DFT results

zirconium tin platinum sulfide (Zr2SnPtS8) (No. 12), ultrathin sheet, 2 layers by PBE+D3(BJ) (remark: doubtful) -> CBM effective mass 0.56 m_0